gaseous Mo(NH2O)(acac)2(OH), acac: acetylacetonate
functional: PBE0-D3(BJ)//ωB97X-D3(BJ)
remark: the singlet is spin-contaminated, so the true gap may be twice this
singlet–triplet gap (ES − ET): 17.3 kJ/mol

gaseous Ni((CH3)3CNH)Cl
functional: r²SCAN-D4//ωB97X-D3(BJ)
remark: the singlet is spin-contaminated, so the true gap may be twice this
singlet–triplet gap (ES − ET): 40.0 kJ/mol

gaseous Mo(C2H5)2Cl2
functional: PW6B95-D3(BJ)//ωB97X-D3(BJ)
remark: the singlet is spin-contaminated, so the true gap may be twice this
singlet–triplet gap (ES − ET): 33.9 kJ/mol

gaseous Re(SiCl3)Cl4
functional: PW6B95-D3(BJ)//ωB97X-D3(BJ)
remark: the singlet is spin-contaminated, so the true gap may be twice this; strong spin-orbit coupling is left out
singlet–triplet gap (ES − ET): 26.1 kJ/mol

gaseous RhHCl3F
functional: r²SCAN-D4//ωB97X-D3(BJ)
remark: the singlet is spin-contaminated, so the true gap may be twice this; a species has a lower, rearranged form
singlet–triplet gap (ES − ET): 5.6 kJ/mol

gaseous Rh(N(CH3)2)Cl2
functional: PW6B95-D3(BJ)//ωB97X-D3(BJ)
remark: a ground state's spin is unsure
singlet–triplet gap (ES − ET): -1.3 kJ/mol